La₃Sb₂O (Pnma), Sb-121 Mossbauer data by r²SCAN+rVV10 → mean isomer shift δ with respect to InSb 1.29 mm/s
Ga₂Ba₆Sb (Immm), Sb-121 Mossbauer data by r²SCAN → mean isomer shift δ with respect to InSb 0.71 mm/s